First-principles data

Formula, Symmetry, Theory, Intensity reflection coefficient at 450 nm [%], Intensity reflection coefficient at 550 nm [%], Intensity reflection coefficient at 633 nm [%], Intensity reflection coefficient at 650 nm [%]
LiMgGe, "Pmmn, orthorhombic", DFT-r2SCAN, 55, 43, 51, 52
TaRh3Ga2, P4/mmm, DFT-r2SCAN, 49, 57, 56, 55
Ir2ZnSn, "I4/mmm, tetragonal", DFT-r2SCAN, 42, 46, 54, 54
Sr3Cu2Ge4, "C2/m, monoclinic", DFT-r2SCAN, 40, 43, 40, 38
Rh2IrSe6, "C2/m, monoclinic", DFT-r2SCAN, 51, 53, 49, 48
LaPd6Pt6, "Immm, orthorhombic", DFT-r2SCAN, 58, 61, 64, 65
Mg6PdIn5, Cmmm, DFT-r2SCAN, 78, 79, 74, 74
B2 TiOs, "Pm-3m, cubic", DFT-r2SCAN, 60, 63, 57, 56
La3Ag3Al8, "Immm, orthorhombic", DFT-r2SCAN, 62, 61, 59, 59
Cu3Au-type Zr3In, -, DFT-r2SCAN, 53, 56, 56, 56
Pd8BiP2, "C2/m, monoclinic", DFT-r2SCAN, 45, 53, 53, 54
Ca2MgPd3As4, P-4m2, DFT-r2SCAN, 32, 31, 42, 46
Mg5Au3, "P63/mcm, hexagonal", DFT-r2SCAN, 76, 82, 83, 83
Ti2NbRh5, "Pbam, orthorhombic", DFT-r2SCAN, 57, 56, 57, 57
Ag2CuSiSe4, "I-4, tetragonal", DFT-r2SCAN, 24, 17, 13, 12
ScIrSi, "P-62m, hexagonal", DFT-r2SCAN, 42, 43, 52, 52
ErRhGe, "Pnma, orthorhombic", DFT-r2SCAN, 43, 46, 42, 42
TiRhZn6, "P-6m2, hexagonal", DFT-r2SCAN, 52, 49, 53, 53
La2Zn4AlSi3, "P-4m2, tetragonal", DFT-r2SCAN, 55, 56, 56, 56
MgZnAl3, P21/m, DFT-r2SCAN, 85, 85, 85, 85
CaPb3, "Pm-3m, cubic", DFT-r2SCAN, 80, 81, 84, 85
Au6InAl, C2/m, DFT-r2SCAN, 57, 70, 75, 76
MgZn, "Cmmm, orthorhombic", DFT-r2SCAN, 85, 81, 84, 84
Ta2Mo, "Cmcm, orthorhombic", DFT-r2SCAN, 51, 54, 56, 56